Computed values

Within r²SCAN+rVV10, a single aluminum adatom on aluminum (111) with lead on a quarter of the top-layer lattice sites (remark: not checked against measurements; the adatom is metastable, as it's lower once it enters or rearranges the surface; the added element's arrangement is assumed) is found to have an E_exch, barrier for swapping with a top-layer atom of 0.556 eV.